DFT results

Cd6S6Se3TeZn4 (P1)
functional: PBEsol
mean interatomic distance between tellurium and its 4 nearest neighbouring atoms: 2.683 Å

Cd2HgMg2Te5 (C2)
functional: r2SCAN
mean interatomic distance between tellurium and its 4 nearest neighbouring atoms: 2.825 Å

Hg3SSe2TeZn (Pm)
functional: PBEsol
mean interatomic distance between tellurium and its 4 nearest neighbouring atoms: 2.743 Å
mean interatomic distance between sulfur and its 4 nearest neighbouring atoms: 2.535 Å

Ba2O8TeW (I-4)
functional: PBE
remark: doubtful
mean interatomic distance between tellurium and its 4 nearest neighbouring atoms: 1.835 Å

TiSn3S4Te2Se2 (Cm)
functional: PBEsol
remark: doubtful
mean interatomic distance between tellurium and its 4 nearest neighbouring atoms: 2.984 Å

Cd3Se2Te2Zn (Cmm2)
functional: PBE
mean interatomic distance between tellurium and its 4 nearest neighbouring atoms: 2.792 Å

BiGe2SbTe5 (Cm)
functional: PBEsol
mean interatomic distance between tellurium and its 4 nearest neighbouring atoms: 3.002 Å

Cd4S3Te3Zn2 (C2)
functional: PBEsol
mean interatomic distance between tellurium and its 4 nearest neighbouring atoms: 2.713 Å
mean interatomic distance between sulfur and its 4 nearest neighbouring atoms: 2.502 Å

Ag2As2S3SeTe2 (Cm)
functional: PBE
mean interatomic distance between tellurium and its 4 nearest neighbouring atoms: 2.785 Å
mean interatomic distance between selenium and its 4 nearest neighbouring atoms: 2.727 Å